Calculated properties

Task: estimate the HSE result for AcSBr (Pbca, #61).
Answer: calculated minimum direct band gap 4.13 eV

Task: estimate the HSE result for LiZnAlF6 (P2, #3).
Answer: calculated minimum direct band gap 7.96 eV

Q: What does r²SCAN give for V2MoO8 (Cm, #8)?
A: The calculated minimum direct band gap is 1.75 eV.

Task: estimate the HSE result for Bi2AcO4I (P4/mmm, #123).
Answer: calculated minimum direct band gap 2.36 eV

Task: estimate the HSE result for HfNAt (Pmmn, #59).
Answer: calculated minimum direct band gap 1.95 eV

Task: estimate the HSE result for UOF4 (uranium oxide tetrafluoride) (R3m, #160).
Answer: calculated minimum direct band gap 4.71 eV

Q: What does HSE give for InSbO4 (indium antimonate) (P2/c, #13)?
A: The calculated minimum direct band gap is 3.09 eV.

Q: What does HSE give for alpha-hafnium nitride bromide?
A: The calculated minimum direct band gap is 3.23 eV.